Computed values

| crystal | case | method | remark | result |
|---|---|---|---|---|
| amorphous InGaZnO$_4$ generated with a cooling rate of 270 K/ps | Zn atom (bonded to 4 O; 3.18 Å from the defect) at interstitial H (charge -1; as a hydroxyl; nearest metals Ga at 2.3 Å, Ga at 2.3 Å, Zn at 2.4 Å, Zn at 2.5 Å and In at 3.2 Å) | r²SCAN | such values missed their lab check; a learned potential made the glass; metals trap two of the electrons, and in HSE06 such forms are almost never as stable as charge +1; includes a lasting rearrangement of the glass | C_Q(⁶⁷Zn) -20.9 MHz; electric field gradient asymmetry parameter 0.58 |
| amorphous In-Ga-Zn oxide (In:Ga:Zn = 1:1:4) | Zn atom (bonded to 4 O; 2.54 Å from the defect) at an O vacancy (charge +2; the missing O was bonded to 1 In and 3 Zn; nearest metals Zn at 1.9 Å, Zn at 2.1 Å, In at 2.2 Å, Zn at 2.5 Å and Zn at 3.6 Å) | r²SCAN | such values missed their lab check; a learned potential made the glass | C_Q(⁶⁷Zn) 28.6 MHz; electric field gradient asymmetry parameter 0.31 |
| a-InGaZnO (In:Ga:Zn = 2:1:2) | Zn atom (bonded to 4 O at 1.89 to 2.13 Å), pristine structure from quench run 1 | LAK on r2SCAN geometries | such values missed their lab check; a learned potential made the glass | C_Q(⁶⁷Zn) 28.7 MHz |
| a-GaZnO (Ga:Zn = 1:1) | Zn atom (bonded to 4 O; 2.62 Å from the defect) at interstitial H (charge -1; as H on metal; nearest metals Zn at 1.6 Å, Ga at 2.6 Å, Zn at 2.6 Å, Zn at 3.0 Å and Ga at 3.1 Å) | r²SCAN | such values missed their lab check; a learned potential made the glass; usually not the lowest form at this charge | C_Q(⁶⁷Zn) 14.4 MHz; electric field gradient asymmetry parameter 0.67 |
| a-InGaZnO (In:Ga:Zn = 1:3:2) | Zn atom (bonded to 5 O; 2.71 Å from the defect) at interstitial H (charge -1; as H on metal; nearest metals Zn at 1.6 Å, Ga at 2.2 Å, Zn at 2.7 Å, Ga at 2.9 Å and In at 3.0 Å) | HSE06 on r2SCAN geometries | such values missed their lab check; a learned potential made the glass; usually not the lowest form at this charge | C_Q(⁶⁷Zn) 22.8 MHz |
| amorphous In-Ga-Zn oxide (In:Ga:Zn = 2:1:1) | Zn atom (bonded to 4 O; 3.62 Å from the defect) at an O vacancy holding two H (charge +2; as one H on metal and a hydroxyl; the missing O was bonded to 1 In, 1 Ga and 1 Zn; nearest metals Ga at 1.8 Å, Zn at 2.1 Å, In at 2.1 Å, Ga at 3.0 Å and Zn at 3.6 Å) | HSE06 on r2SCAN geometries | such values missed their lab check; a learned potential made the glass; includes a lasting rearrangement of the glass | C_Q(⁶⁷Zn) -37.3 MHz |
| a-InGaZnO (In:Ga:Zn = 1:3:6) | Zn atom (bonded to 4 O; 3.88 Å from the defect) at an O vacancy holding one H (charge -1; as H on metal; the missing O was bonded to 1 Ga and 3 Zn; nearest metals Zn at 1.4 Å, Zn at 1.4 Å, Zn at 1.6 Å, Zn at 3.4 Å and Zn at 3.4 Å) | r²SCAN | such values missed their lab check; a learned potential made the glass; metals trap two of the electrons, and in HSE06 such forms are almost never as stable as charge +1 | C_Q(⁶⁷Zn) 19.1 MHz; electric field gradient asymmetry parameter 0.35 |
| amorphous In-Ga-Zn oxide (In:Ga:Zn = 5:1:6) | Zn atom (bonded to 4 O at 1.89 to 2.07 Å), defect-free, quenched sample 2 | HSE06 on r2SCAN geometries | such values missed their lab check; a learned potential made the glass | C_Q(⁶⁷Zn) 34.9 MHz |
| a-InGaZnO (In:Ga:Zn = 1:2:1) | Zn atom (bonded to 4 O at 1.89 to 2.09 Å), pristine structure from quench run 3 | HSE06 on r2SCAN geometries | such values missed their lab check; a learned potential made the glass | C_Q(⁶⁷Zn) -20.3 MHz |
| amorphous In-Ga-Zn oxide (In:Ga:Zn = 5:1:3) | Zn atom (bonded to 4 O; to 5 O without the defect; 2.29 Å from the defect) at an O vacancy (charge +2; the missing O was bonded to 1 In, 1 Ga and 2 Zn; nearest metals Zn at 2.0 Å, Zn at 2.3 Å, In at 2.6 Å, Ga at 2.9 Å and Ga at 3.2 Å) | LAK on r2SCAN geometries | such values missed their lab check; a learned potential made the glass; includes a lasting rearrangement of the glass | C_Q(⁶⁷Zn) 25.2 MHz |
| a-InGaZnO (In:Ga:Zn = 2:3:1) | Zn atom (bonded to 4 O; 3.13 Å from the defect) at interstitial H (charge -1; as a hydroxyl; nearest metals Ga at 2.4 Å, In at 2.6 Å, Ga at 2.6 Å, In at 3.0 Å and Zn at 3.1 Å) | LAK on r2SCAN geometries | such values missed their lab check; a learned potential made the glass; metals trap two of the electrons, and in HSE06 such forms are almost never as stable as charge +1 | C_Q(⁶⁷Zn) 13.1 MHz |
| amorphous In-Ga-Zn oxide (In:Ga:Zn = 2:2:1) | Zn atom (bonded to 4 O at 1.91 to 2.02 Å), defect-free, quenched sample 3 | r2SCAN with semicore states | such values missed their lab check; a learned potential made the glass | C_Q(⁶⁷Zn) 22.2 MHz |
| a-InZnO (In:Zn = 1:2) | Zn atom (bonded to 3 O and 1 H; to 4 O without the defect; 1.69 Å from the defect) at an O vacancy holding one H (charge -1; as H on metal; the missing O was bonded to 1 In and 3 Zn; nearest metals In at 1.9 Å, Zn at 1.9 Å, Zn at 2.3 Å, Zn at 2.4 Å and Zn at 3.6 Å) | r²SCAN | such values missed their lab check; a learned potential made the glass; it may ionize in a larger cell; metals trap two of the electrons, and in HSE06 such forms are almost never as stable as charge +1 | C_Q(⁶⁷Zn) 11.3 MHz; electric field gradient asymmetry parameter 0.46 |
| amorphous In-Zn oxide (In:Zn = 1:3) | Zn atom (bonded to 4 O at 1.98 to 2.01 Å), defect-free, quenched sample 4 | r²SCAN | such values missed their lab check; a learned potential made the glass | C_Q(⁶⁷Zn) 26.1 MHz; electric field gradient asymmetry parameter 0.35 |
| a-GaZnO (Ga:Zn = 1:2) | Zn atom (bonded to 4 O at 1.91 to 2.12 Å), pristine structure from quench run 2 | r²SCAN | such values missed their lab check; a learned potential made the glass | C_Q(⁶⁷Zn) 29.5 MHz; electric field gradient asymmetry parameter 0.50 |
| amorphous In-Zn oxide (In:Zn = 1:5) | Zn atom (bonded to 4 O; 3.33 Å from the defect) at an O vacancy (charge 0; the missing O was bonded to 1 In and 3 Zn; nearest metals Zn at 1.7 Å, Zn at 1.8 Å, Zn at 2.1 Å, In at 2.2 Å and Zn at 2.9 Å) | LAK on r2SCAN geometries | such values missed their lab check; a learned potential made the glass; it may ionize in a larger cell | C_Q(⁶⁷Zn) 30.5 MHz |
| amorphous In-Ga-Zn oxide (In:Ga:Zn = 1:1:2) | Zn atom (bonded to 3 O and 1 H; to 4 O without the defect; 1.67 Å from the defect) at an O vacancy holding one H (charge -1; as H on metal; the missing O was bonded to 1 In and 2 Zn; nearest metals Zn at 1.9 Å, Zn at 2.3 Å, Zn at 2.9 Å, In at 2.9 Å and Zn at 3.3 Å) | r²SCAN | such values missed their lab check; a learned potential made the glass; it may ionize in a larger cell; metals trap two of the electrons, and in HSE06 such forms are almost never as stable as charge +1; includes a lasting rearrangement of the glass | C_Q(⁶⁷Zn) 17.3 MHz; electric field gradient asymmetry parameter 0.61 |
| a-InGaZnO (In:Ga:Zn = 3:1:1) | Zn atom (bonded to 4 O; 3.60 Å from the defect) at an O vacancy (charge 0; the missing O was bonded to 3 In; nearest metals In at 1.7 Å, In at 1.8 Å, In at 2.2 Å, In at 3.2 Å and Ga at 3.6 Å) | r²SCAN | such values missed their lab check; a learned potential made the glass | C_Q(⁶⁷Zn) 22.7 MHz; electric field gradient asymmetry parameter 0.48 |
| amorphous In-Zn oxide (In:Zn = 1:1) | Zn atom (bonded to 4 O at 1.95 to 2.27 Å), defect-free, quenched sample 4 | r2SCAN with semicore states | such values missed their lab check; a learned potential made the glass | C_Q(⁶⁷Zn) 28.2 MHz |
| amorphous Ga-Zn oxide (Ga:Zn = 2:1) | Zn atom (bonded to 4 O; 2.63 Å from the defect) at interstitial H (charge -1; as a hydroxyl; nearest metals Ga at 2.5 Å, Ga at 2.5 Å, Zn at 2.6 Å, Zn at 2.7 Å and Ga at 3.1 Å) | LAK on r2SCAN geometries | such values missed their lab check; a learned potential made the glass; metals trap two of the electrons, and in HSE06 such forms are almost never as stable as charge +1; includes a lasting rearrangement of the glass | C_Q(⁶⁷Zn) -14.2 MHz |
| a-GaZnO (Ga:Zn = 1:5) | Zn atom (bonded to 4 O; 3.89 Å from the defect) at an O vacancy holding two H (charge 0; as two H on metals; the missing O was bonded to 2 Ga and 1 Zn; nearest metals Ga at 1.7 Å, Zn at 1.9 Å, Ga at 2.9 Å, Zn at 3.4 Å and Zn at 3.6 Å) | r²SCAN | such values missed their lab check; a learned potential made the glass; includes a lasting rearrangement of the glass | C_Q(⁶⁷Zn) -21.8 MHz; electric field gradient asymmetry parameter 0.55 |